Simulation summary

Crystal & Space group & System & Functional & Remark & Result \\
\hline
the reaction C2H2* → 2 CH* on Ru(0001) precovered with 3.9 O per nm² & - & 1.02 nm² cell & harmonic transition-state theory on rev-vdW-DF2 & this method missed its lab check on clean surfaces' barriers & log10(k$_{f}$/s⁻¹) at 200 °C 3.6; log10(k$_{f}$/s⁻¹) at 300 °C 5.2; log10(k$_{f}$/s⁻¹) at 400 °C 6.3; 300 °C reverse rate constant per site at unit coverages, log10(k/s⁻¹) 5.4 \\
non-crystalline InGaZnO$_{4}$ & - & O atom (neighbours In at 2.07 Å (which has 5 O), In at 2.11 Å (5 O), In at 2.18 Å (6 O)), defect-free, quenched sample 2, 1 eV broadening, energy scale calibrated to ZnO's measured peak & r2SCAN with a full core hole & such values missed their lab check; a learned potential made the glass & O K-edge absorption onset at a cross section of 0.25 Mb 531.23 eV; center of mass of the O K-edge XAS spectrum between 528 and 548 eV 538.28 eV; O K-edge XAS peak position (1st of 4 peaks) 532.7 eV; absorption peak position E$_{peak}$ at the O K edge (peak 2 of 4) 536.5 eV; position of the 3rd of 4 oxygen K-edge X-ray absorption peaks 539.1 eV; O K-edge NEXAFS peak position (4th of 4) 543.6 eV \\
α-cristobalite SiO$_{2}$ (101) with silanol number α$_{OH}$ = 4.9 nm⁻² (single silanols) & - & Si atom (in C6H14NSi; bonded to N and 2 C, and to O of the surface) of the adsorbed product of the step O-H* + SiMe3(NC4H8) → O-SiMe2(NC4H8)* + CH4, coverage 0.61 per nm² & r2SCAN+rVV10 & the product may have lower forms & r(Si-N) 1.76 Å; r(Si-C) 1.85 Å; adsorbate–surface Si–O bond length 1.64 Å; vertical distance above the highest heavy atom of the adsorbate-free surface 1.6 Å \\
unpassivated, adsorbate-free Si(001) surface, 2×1 & - & reaction SiH2(g) → SiH2* (addition to dangling bonds; the Si atom bridges the two sites) at neighbouring atoms of two dimers in one row (bare Si and bare Si), 2.36 nm² cell & r2SCAN+rVV10 & this method missed its lab check on barriers; a lower path may exist; a state with two lone dangling bonds may have a lower, spin-polarized form & activation barrier relative to the adsorbed state 1.15 eV; activation energy for the back reaction 1.11 eV \\
HfO2 & Pca21 & Al on Hf's site, charge 0, spin 1/2, about C1 symmetry, nucleus: Hf with 7 O at 2.01 to 2.36 Å, 2.36 Å from the atom with the most spin & HSE06 & a lower, rearranged state exists; the electron may be partly the host's own & net spin within the atom's Voronoi cell -0.007 electrons; d-orbital spin population in the atom's PAW sphere -0.006 electrons \\